Calculated properties

Formula & Symmetry & System & Functional & Result \\
\hline
rhombohedral B$_2$NP & R3m & +0.75% biaxial strain in the (0001) plane & DFT (PBE) & lowest zone-center optical phonon frequency (negative if imaginary) 296.1 cm⁻¹ \\
trigonal Mg$_3$SeTe$_2$ & P3m1 & - & DFT (PBEsol) & average volume per atom 30.8 Å³/atom \\